KS (P63/mmc), started as NiAs type / PBEsol / N(E) within ~0.2 eV of E<sub>F</sub>: 1.016 states/eV per atom / mean Fermi velocity ⟨v<sub>F</sub>⟩: 3.098 10⁵ m/s / ΔE (vs. P-62m phase): 596.5 meV per atom